compound	space group	theory	result	measured
half-Heusler LiCdP	F-43m	DD-RSH-CAM with spin-orbit coupling	calculated band gap 1.5 eV	band gap 1.3 eV (half-Heusler)
Rb<sub>3</sub>Nb(O<sub>2</sub>)<sub>4</sub>	I-42m	hybrid DFT (HSE06)	calculated minimum direct band gap 4.81 eV	-